Calculated properties

compound, symmetry, system, method, remark, result
TiMo2Pt, P42/mmc, "neutral missing Mo atom (v_Mo), 32 atoms per supercell", r²SCAN, -, density of electronic states g(E) within roughly 0.4 eV on either side of the Fermi level 1.032 states/eV per atom
Mg2AgPd3Zn2, Fmmm, -, HSE, doubtful: it relaxed to a cell whose proportions differ from the given one's by over 8%, density of electronic states g(E) within roughly 0.4 eV on either side of the Fermi level 0.285 states/eV per atom; highest Γ-point phonon frequency of the simulation cell 293.2 cm^-1; mixing energy relative to MgAg2Zn and MgPd2Zn in the P4/mmm structure 19.29 meV/atom
LaAg2Zn, R-3m, -, vdW-DF3-opt1, -, density of electronic states g(E) within roughly 0.4 eV on either side of the Fermi level 0.671 states/eV per atom
NaAuGe, Imm2, -, HSE, -, density of electronic states g(E) within roughly 0.4 eV on either side of the Fermi level 0.239 states/eV per atom
SrNiSi2, R-3m, "In dopant on a Si site (In_Si), 1 of 16 replaced", GGA-PBEsol, -, density of electronic states g(E) within roughly 0.4 eV on either side of the Fermi level 0.411 states/eV per atom
quadruple perovskite EuCu3Mn4O12, -, "Bi dopant on a Mn site (Bi_Mn), 1 of 8 replaced", r²SCAN, not the ground state, density of electronic states g(E) within roughly 0.4 eV on either side of the Fermi level 0.279 states/eV per atom; spin polarization near E_F 46.39 %; total spin moment per cell 40.17 μB; largest on-site spin moment 6.299 μB
Nb10LiGa7, Cm, far pair, HSE, -, density of electronic states g(E) within roughly 0.4 eV on either side of the Fermi level 0.396 states/eV per atom
ZrAuAl2, P4/mmm, "Pd dopant on an Au site (Pd_Au), 1 of 8 replaced", r²SCAN, -, density of electronic states g(E) within roughly 0.4 eV on either side of the Fermi level 0.384 states/eV per atom
Mg4Ag5Bi, P4/mmm, "Pb substituting for Bi, 1 in 4", rVV10, doubtful, density of electronic states g(E) within roughly 0.4 eV on either side of the Fermi level 0.282 states/eV per atom
YScHf2P4, P2/m, "neutral missing Sc atom (v_Sc), 32 atoms per supercell", GGA-PBEsol, -, density of electronic states g(E) within roughly 0.4 eV on either side of the Fermi level 0.277 states/eV per atom
D019 MoIr3, -, "In dopant on a Mo site (In_Mo), x_In = 25%", r²SCAN+rVV10, -, density of electronic states g(E) within roughly 0.4 eV on either side of the Fermi level 0.513 states/eV per atom
LaY2In9, P4/mmm, -, LDA, -, density of electronic states g(E) within roughly 0.4 eV on either side of the Fermi level 0.448 states/eV per atom
hexagonal WC, P-6m2, "Mg substituting for W, 2.78% Mg", GGA-PBEsol, -, density of electronic states g(E) within roughly 0.4 eV on either side of the Fermi level 0.224 states/eV per atom
Rh3Ni2, I4/mmm, "Pd substituting for Rh (next to 4 Ni and 8 Rh), 1 in 15", r²SCAN+SOC, -, density of electronic states g(E) within roughly 0.4 eV on either side of the Fermi level 1.598 states/eV per atom
SnPd7Te8, P3m1, dopants on nearby sites, r²SCAN+SOC, -, density of electronic states g(E) within roughly 0.4 eV on either side of the Fermi level 0.525 states/eV per atom
Y2AuZn, Fm-3m, -, r²SCAN, -, density of electronic states g(E) within roughly 0.4 eV on either side of the Fermi level 0.617 states/eV per atom